First-principles data

| Compound | Space group | Theory | Remark | ΔE relative to the R-3m configuration [meV/atom] |
|---|---|---|---|---|
| Mg-Al compound MgAl | P4/mmm | DFT (PBEsol) | doubtful | -33.63 |